Crystal & Symmetry & System & Method & Remark & Result \\
\hline
hexagonal ZrMoSe4 & #187 & - & r²SCAN & doubtful & DOS near EF (about ±0.4 eV) 0.184 states/eV per atom \\
monoclinic Fe4Co & #12 & - & PBEsol & doubtful & volume per atom 10.0 Å^3/atom \\
tetragonal Ga2AlP3 & #119 & V_{Al}⁰, 30 atoms per supercell & PBEsol & - & mean outward relaxation of the nearest neighbours around the defect -0.202 angstrom; maximum displacement of a host atom from its unrelaxed position 0.206 angstrom \\
monoclinic indium monoselenide & #12 & nanosheet, 4-layer & PBE+D3 & - & VBM depth below vacuum 5.46 eV \\
perovskite magnesium metagermanate & - & (001) surface plane, 9.9 Å thick layer & WC & doubtful: it includes the strain energy of another functional's geometry & surface formation energy 1.38 J/m2 \\
Si2CGe & P3m1 & - & PBEsol & - & DOS near EF (about ±0.2 eV) 0.168 states/eV per atom \\
rhombohedral GaYO3 & #167 & - & HSEsol & - & calculated Eg 5.83 eV \\
monoclinic Al6As4SbP & #8 & (010) surface plane, 18.4 Å thick layer & HSE06@PBE & - & calculated Eg 1.46 eV \\
monoclinic ZrSi2N4 & #6 & - & HSE06@PBE & - & calculated widest gap in the density of states around EF 3.466 eV; calculated E_LUMO − E_HOMO 3.466 eV \\
NiWO4 & P2/c & Cr substituting for Ni, 1 in 4 & PBE & - & substitutional energy -2.27 eV \\
orthorhombic CuAl2 (copper dialuminide) & #65 & (010) surface plane, 17.4 Å thick layer & PW91 & - & vacuum work function 4.46 eV \\
BPC2 & - & (110) thin film, ~11 Å slab cut parallel to {112} of the tetragonal parent structure, with Ga occupying the outermost B sites & LDA & - & electron affinity χ 4.82 eV \\
2H-PbI2 & P-3m1 & sheet, 2 layers & r2SCAN+rVV10 & - & VBM depth below vacuum 6.54 eV \\
tetragonal As2S2Se & #109 & - & PET-OMat-S+D3(BJ) (machine-learned potential) & doubtful: it relaxed to a cell whose proportions differ from the given one's by over 8% & E_form 0.00 eV/atom \\
ZnInGaTe4 & C2 & - & PBEsol & - & calculated Eg 0.94 eV \\
orthorhombic YHf3 & #44 & - & PBEsol & - & average distance from Hf to its 12 nearest neighbors 3.200 angstrom \\
trigonal Sn2Si3C4Ge & #156 & (11-20) surface plane, 6.9 Å thick layer & r²SCAN & - & VBM depth below vacuum 4.50 eV \\
rhombohedral Sb2Te3 (antimony(III) telluride) & #166 & nanosheet, 2-layer & PBE+D3(BJ) & - & electron affinity χ 4.28 eV \\
rhombohedral Ge5Si7 & #146 & V_{Ge}⁰ (site 2 of 5), 24 atoms per supercell & PBEsol & doubtful: the moment doesn't fit the electron count, so bands are partly filled on this k-mesh & calculated E_LUMO − E_HOMO 0.000 eV \\
In2GaAlN4 & Pm & neutral In-on-Ga antisite, 32-atom cell, from the pure elements & PBEsol & doubtful: it includes the strain energy of another functional's geometry & defect formation energy 1.26 eV \\
alpha-cesium lead triiodide & #221 & - & BLYP+D3 & - & calculated Eg 1.41 eV \\
orthorhombic Na2MnCl4 & #55 & (010) surface plane, 17.6 Å thick layer & CHGNet 0.3.0 (machine-learned potential) & - & surface formation energy 0.18 J/m2 \\
CdZnTe2 & Pmn21 & (100) surface, 6.8 Å film & r²SCAN & - & average nearest-neighbor distance 2.650 angstrom; vertical distance between the film's topmost and bottommost nuclei 4.958 angstrom; shortest interatomic distance d_min 2.569 angstrom \\
trigonal AgInSn & #156 & (11-20) surface plane, 6.7 Å thick layer & LDA & doubtful: it includes the strain energy of another functional's geometry & surface formation energy 0.61 J/m2 \\
SnSi2 & I-4m2 & (100) surface, 4.1 Å film, hydrogen-capped & PBE & - & excess energy per unit surface area vs. the bulk and free H2 molecules 0.202 J/m2 \\
Ag & Fm-3m & neutral N interstitial, 27-atom cell & PBEsol & - & DOS near EF (about ±0.4 eV) 0.273 states/eV per atom \\
GaAl3O6 & P1 & Si substituting for Al (site 2 of 3), 1 in 9 & rSCAN & doubtful: it includes the strain energy of another functional's geometry & substitutional energy 4.31 eV \\
cubic ZnCr2Se4 & #227 & V_{Se}⁰, 28-atom cell, chemical potentials of the pure elements & LDA & doubtful: it includes the strain energy of another functional's geometry & defect formation energy 3.13 eV \\
AuAg3 & C2/m & (001) surface, 9.8 Å film & PBE & doubtful: it includes the strain energy of another functional's geometry & surface formation energy 0.83 J/m2 \\
MnFePtCo & P4mm & (110) surface, 8.2 Å film & PBE & - & average nearest-neighbor distance 2.483 angstrom; vertical distance between the film's topmost and bottommost nuclei 6.469 angstrom; shortest interatomic distance d_min 2.303 angstrom \\
rhombohedral LaBiAl2O6 & #146 & - & PBEsol & - & E_form -2.83 eV/atom \\
rhombohedral Cu2SeBr & #160 & - & PBEsol & - & volume per atom 20.9 Å^3/atom \\